α-cristobalite SiO2(101) with 4.9 single silanols per nm², band of the antisymmetric C-H stretch of CH3 bonded to N (the lower in wavenumber of 2 such; 2 modes per cell) at the reacting site after the step O-H* + SiMe2(NMe2)2 → O-SiMe(NMe2)2* + CH4, 1.6 nm² cell by r2SCAN+rVV10 (remark: not checked against measurements; the product may have lower forms) → integrated IR absorption intensity per cell, polarised along the surface normal 1.1 km/mol
bare Si(001)-2×1, band of the twist of SiH2 bonded to two Si (mixed with the wag of SiH2 bonded to two Si; one mode per cell) at the reacting site after the step Si2H6(g) → Si2H5* + H* (at the two atoms of one dimer (bare Si and bare Si)), slab model with a cell area of 2.4 nm² by rev-vdW-DF2 (remark: not checked against measurements; the product may have lower forms) → integrated IR absorption intensity per cell, polarised along the surface normal 0.2 km/mol
β-Si3N4(0001) functionalized with NH2 at 6.0/nm² and NH at 6.0/nm², band of the symmetric N-H stretch of weakly hydrogen-bonded NH2 bonded to Si (one mode per cell) at the reacting site after the step N-H* + SiH3(NiPr2) → N-SiH3* + HNiPr2, slab model with a cell area of 1.5 nm² by rev-vdW-DF2 (remark: not checked against measurements; the product may have lower forms) → integrated IR absorption intensity per cell, polarised along the surface normal 0.1 km/mol
hydroxylated monoclinic HfO2(-111), with 2.3 terminal OH and 2.3 bridging OH per nm², band of the bend of OH bonded to two Hf (the highest in wavenumber of 3 such; one mode per cell) at the reacting site after the step O-H* + MoO2Cl2 → O-MoO2Cl* + HCl, 1.3 nm² cell by r2SCAN+rVV10 (remark: not checked against measurements; the product may have lower forms) → integrated IR absorption intensity per cell, polarised along the surface normal 1.2 km/mol